Calculated properties

Compound, System, Theory, Zero-point energy correction to the reaction energy to the separated products [eV]
"otherwise clean Si(001)-2×1, calculated in a cell of four dimers", "reaction Cl* + H* → HCl(g) (recombinative desorption) at the two atoms of one dimer (Si-Cl and Si-H), 1.18 nm² slab cell", r²SCAN+rVV10, -0.08